When AlNbCl₈ (space group C2/c, no. 15) is calculated with the study of doping limits (r2SCAN+rVV10, against HSE06's band edges), the n-type doping limit below the conduction-band bottom is -0.66 eV.
We ran r2SCAN on Ca₅CuV₃O₁₃ (space group P6₃/m, no. 176) and found that its net magnetic moment is 0.00 μB/atom.
We ran r2SCAN on Hf₃PdSb₇ (space group P2₁/m, no. 11) and found that its shear modulus is 51 GPa and its Young's modulus is 130 GPa.
When Mn2Co3Ga (space group Cmmm) is calculated with r2SCAN, the shear modulus is 100 GPa and the Young's modulus is 249 GPa.
When the (102) surface of Li13Zn11N12 (space group Pmm2) is calculated with r2SCAN, the surface energy is 0.91 J/m2.
We ran revTPSS on Cu₂RuCl₅ (space group Cm, no. 8) and found that its volume is 21.0 Å³/atom.
We ran r2SCAN on Mn₂Ir₃Au₂ (space group I4/mmm, no. 139) and found that its net magnetic moment is 0.00 μB/atom.
We ran RPBE on the (031) ThPd₅Cd₂ surface (space group Pbam, no. 55) (remark: perhaps lowered by a distortion) and found that its surface energy is 0.70 J/m2.
When Zr₃Ir₃SiB₂ (space group P6̄2m, no. 189) is calculated with r2SCAN, the volume is 14.4 Å³/atom.
We ran learned potential, on a structure that it relaxed and DFT didn't on the (0001) Ir₂Sn₃ surface (space group P6₃/mmc, no. 194) and found that its adsorption energy of CO by a learned potential, on a structure that it relaxed and DFT didn't is -1.13 eV.
When BaSr₂La₃Te₆ (space group P4/mmm, no. 123) is calculated with r2SCAN+rVV10, the computed band gap is 0.00 eV.
We ran r2SCAN on SrCdSn (space group P6̄2m, no. 189) and found that its density is 6.04 g/cm³, its energy above competing phases is 34 meV/atom, its cohesive energy is 2.62 eV/atom and its states at Fermi level is 0.13 per eV per atom.